Simulation summary

A Ga atom (bonded to 4 O; 3.93 Å from the defect) at interstitial H (charge -1; as a hydroxyl; nearest metals Ga at 2.5 Å, Ga at 2.6 Å, Zn at 2.6 Å, Ga at 2.8 Å and Zn at 2.9 Å) in amorphous InGaZnO4 (cooled at 270 K/ps) was studied in HSE06 on r²SCAN geometries (remark: such values missed their lab check; a learned potential made the glass; it may ionize in a larger cell; metals trap two of the electrons, and in HSE06 such forms are almost never as stable as charge +1), where its nuclear quadrupole coupling constant C_Q of ⁷¹Ga equals 24.1 MHz.